Computed values

formula  symmetry  theory  result  measured
rhombohedral CsK2Cu3P2  #166  HSE06 hybrid DFT  computed E_gap 2.0 eV  -
tetragonal RbCu4S3  #123  r2SCAN meta-GGA  volume per atom 18 A^3/atom  -
tetragonal Cs4Pb4Sn5  #107  r2SCAN meta-GGA  volume per atom 47 A^3/atom  -
triclinic Na2CuNiO4  #2  r2SCAN+U  magnetic moment 0.0 μ_B/atom  -
rhombohedral Tl2O (thallium(I) oxide)  #166  r2SCAN+rVV10  heat of formation -0.7 eV/atom  formation enthalpy = -178.7 kJ/mol (298 K)
SbBrCl2F6  P-1  r2SCAN+D4  mass density 3.42 g/cm3; formation energy with respect to competing phases 8 meV/atom  -
K2CaZrSe4  C2/m  r2SCAN+rVV10  volume per atom 27 A^3/atom  -
cubic Ac2CoTiO6  #225  r2SCAN+U  magnetic moment 0.0 μ_B/atom  -